Simulation summary

At the r2SCAN level, a Ga dangling bond (backed by three As) with added H near the interface of HfO2 on GaAs(110) (0.9 Å into the GaAs from interface 1, the upper (110) face of GaAs against HfO2) (remark: one site in one model; shallow levels aren't counted; a lower structure may be missing) shows a stable charge across the gap of GaAs of 0.00 e.